Simulation summary

compound & symmetry & method & ΔE$_{f}$ [eV/atom] \\
\hline
Ba$_{2}$InCrTe$_{5}$ & No. 36 & r2SCAN+rVV10 & -1.1 \\
YCoSb$_{2}$ & No. 129 & r²SCAN & -0.6 \\
filled β-Mn-type Mo$_{3}$Pd$_{2}$N & - & r²SCAN & -0.2 \\
C$_{20}$H$_{14}$F$_{2}$O$_{3}$ & No. 2 & r2SCAN+rVV10 & -0.2 \\